Computed values

We ran r2SCAN on PdCu6Zn in P-6m2 and found that its elastic tensor component C11 is 235 GPa, its elastic tensor component C12 is 139 GPa, its elastic tensor component C13 is 102 GPa, its elastic tensor component C33 is 272 GPa and its elastic tensor component C44 is 41.8 GPa.